According to r²SCAN, NaMgPdCl6 (space group C2/c) has a net magnetic moment μ of 0.1 μB/atom.
According to r²SCAN, Ca2SnBiN (space group P4/mmm) has a DOS(EF) of 0.20 per eV per atom.
According to r²SCAN, NiCu5Al2 (space group Pbam) has a color coordinate L* of 80, an a* coordinate in CIELAB color space of 7, a color parameter b* of 9 and a C*ab of 11.
At the r2SCAN shifted to the HSE06 gap level, KNaPbF6 (space group P-31c) shows a refractive index for 589 nm light polarised normal to the c axis of 1.44 and a n (E ∥ c, λ = 589 nm) of 1.43.
At the r²SCAN level, Ca4CuGa3 (space group Pmm2) shows an average Ca Bader charge of 1.33 e, an average Cu Bader charge of -1.26 e and an average Ga Bader charge of -1.36 e.
At the r²SCAN level, ScIr2Ga (space group P4/mmm) shows a bulk modulus of 208 GPa.
At the r²SCAN level, Er3Fe4Ge4 (space group Immm) shows a worst-axis resistivity scaling figure of merit ρ0 × λ of 47.3 ×10⁻¹⁶ Ω m².
According to HSE06, RbK2Au3P2 (space group R-3m) has a theoretical band gap Eg of 1.7 eV.
At the r²SCAN level, Pd2PtB (space group Pmmn) shows a DOS(EF) of 0.36 per eV per atom.
At the r2SCAN+rVV10 level, C15H17ClN2O (space group P-1) shows a shortest H–O distance of 0.98 Å, a shortest H–N distance of 1.02 Å, a shortest C–H distance of 1.08 Å, a shortest C–N distance of 1.33 Å, a shortest C–C bond length of 1.37 Å and a shortest H–Cl distance of 2.16 Å.
According to r²SCAN, Y2Fe3Ni (space group R-3m) has an interband ε2 at 0.5 eV of 42, an interband ε2 at 0.75 eV of 45, an interband ε2 at 1 eV of 49, an interband ε2 at 1.25 eV of 42, an interband ε2 at 1.5 eV of 27 and an interband ε2 at 2 eV of 18.
At the r²SCAN level, BaSrBiSbO6 (space group R3) shows a density of 7.08 g cm⁻³.
According to r²SCAN, Sc2MgIn3 (space group Cmmm) has a position of the reflectivity dip of 700 nm and a dip reflectivity R_dip of 53 %.
At the r²SCAN level, YNi4As2 (space group R-3m) shows a mean atoms-in-molecules (AIM) basin volume for Y of 15.0 Å³, a mean atoms-in-molecules (AIM) basin volume for Ni of 11.7 Å³ and a mean atoms-in-molecules (AIM) basin volume for As of 19.0 Å³.
At the r²SCAN level, Ac2Sc2Si2C (space group I4/mmm) shows a volume per atom of 24 Å³/atom.
According to r2SCAN+U shifted to the HSE06 gap, BiCu3Co4O12 (space group Im-3) has an optical absorption coefficient for vertical transitions at a wavelength of 589 nm of 0.45 per μm and an ideal solar cell efficiency η (thickness L = 0.5 μm, direct absorption) of 17.0 %.
At the r²SCAN level, Sr2RhCu3As4 (space group P-4m2) shows an interband ε2 at 3 eV of 8.5 and an interband ε2 at 5 eV of 8.0.
At the r²SCAN level, La3Mg2In4 (space group C2/m) shows an In 5p PDOS per atom integrated over occupied states of 2.4 and a mean energy of the filled indium 5p states measured from the Fermi level of -1.59 eV.
According to r2SCAN+rVV10 shifted to the HSE06 gap, C30H36B2O4 (space group P-1) has a refractive index extrapolated to infinite wavelength of 1.76, an electronic contribution to the dielectric constant of 3.08, an optical constant n at 589 nm of 1.81, a birefringence Δn at long wavelengths of 0.344, a double refraction for 589 nm light of 0.411 and an Abbe value of 19.
According to r²SCAN, Sc2ZrRh (space group Imm2) has a C44 of 50.9 GPa, a C55 of 62.7 GPa and a C66 of 47.2 GPa.
According to r²SCAN, TaNb3In2C2 (space group P3m1) has a formation energy of -0.5 eV/atom.
According to r²SCAN, Ca2PtGa7 (space group P-4m2) has a color coordinate L* of 82, an a* coordinate in CIELAB color space of -2, a color parameter b* of -1 and a C*ab of 3.
According to r2SCAN+rVV10, Rb2PdPt2S4 (space group Fmmm) has an electron effective mass of 1.20 m0.
At the r2SCAN shifted to the HSE06 gap level, CuAuF6 (space group R-3) shows a refractive index extrapolated to infinite wavelength of 3.20, an electronic contribution to the dielectric constant of 10.2, an optical constant n at 589 nm of 1.76, a birefringence Δn at long wavelengths of 0.159, a double refraction for 589 nm light of 0.247 and a photon energy at which the direct absorption coefficient reaches 1 μm⁻¹ of 1.48 eV.
At the r²SCAN level, Rb3BiV2O8 (space group P-3m1) shows a Rb 4p PDOS per atom integrated over occupied states of 6.0, an occupied Rb 4p band center relative to the valence band maximum of -8.84 eV, a Bi 6s PDOS per atom integrated over occupied states of 1.7, an occupied Bi 6s band center relative to the valence band maximum of -7.34 eV, a Bi 6p PDOS per atom integrated over occupied states of 1.2 and an occupied Bi 6p band center relative to the valence band maximum of -3.84 eV.
At the r2SCAN+rVV10 level, β-SiBr4 shows an average Si Bader charge of 2.69 e and an average Br Bader charge of -0.67 e.
At the r²SCAN level, Y2Ag3 (space group I4/mmm) shows a worst-axis resistivity scaling figure of merit ρ0 × λ of 15.2 ×10⁻¹⁶ Ω m².
According to r2SCAN+rVV10, Ba4As (space group Fdd2) has a density of 3.75 g cm⁻³.
According to r2SCAN+rVV10, TlS3Br (space group P-1) has an electron effective mass of 2.60 m0.
According to r²SCAN, GaTi4N3 (space group P63/mmc) has a mean atoms-in-molecules (AIM) basin volume for Ga of 20.6 Å³, a mean atoms-in-molecules (AIM) basin volume for Ti of 8.7 Å³ and a mean atoms-in-molecules (AIM) basin volume for N of 11.2 Å³.
At the r²SCAN level, Mg2AgIn3 (space group Pmm2) shows an Ag 4d PDOS per atom integrated over occupied states of 9.8, a mean energy of the filled silver 4d states measured from the Fermi level of -5.30 eV, an In 5s PDOS per atom integrated over occupied states of 1.3, a mean energy of the filled indium 5s states measured from the Fermi level of -5.39 eV, an In 5p PDOS per atom integrated over occupied states of 2.5 and a mean energy of the filled indium 5p states measured from the Fermi level of -3.04 eV.
According to r²SCAN, Pd5CuAs (space group P4/mmm) has a formation energy of -0.2 eV/atom.